ZnGeN2 (space group P-6m2, No. 187) was studied in LDA, where its lowest optical phonon at the zone centre (negative if imaginary) equals -221.4 cm⁻¹.

Within PBEsol, NaAgO2 (space group C2/m, No. 12) (+1.5% shear, axes [010] and [100]) is found to have a lowest optical phonon at the zone centre (negative if imaginary) of 133.5 cm⁻¹.

Within PET-OMat-S (machine-learned potential), CrMoAl8 (space group C2/m) is found to have a lowest optical phonon at the zone centre (negative if imaginary) of 98.51 cm⁻¹.

Li6LaYAs4 (space group P2/m) was studied in SevenNet-0+D3(BJ) (machine-learned potential), where its lowest optical phonon at the zone centre (negative if imaginary) equals 77.35 cm⁻¹.

Co3Au3Sn2 (space group R3m, No. 160) was studied in PET-OMat-S (machine-learned potential), where its lowest optical phonon at the zone centre (negative if imaginary) equals 42.21 cm⁻¹.

CdZn5Te6 (space group C222, No. 21) was studied in MACE-MPA-0 (machine-learned potential), where its lowest optical phonon at the zone centre (negative if imaginary) equals 28.43 cm⁻¹.

Sn5Ge3O8 (space group Imm2) was studied in rVV10, where its lowest optical phonon at the zone centre (negative if imaginary) equals -51.73 cm⁻¹.

Within MACE-MPA-0 (machine-learned potential), RhCd2 (space group P4/mmm, No. 123) ((001)-plane biaxial strain: +1.6%) is found to have a lowest optical phonon at the zone centre (negative if imaginary) of 80.51 cm⁻¹.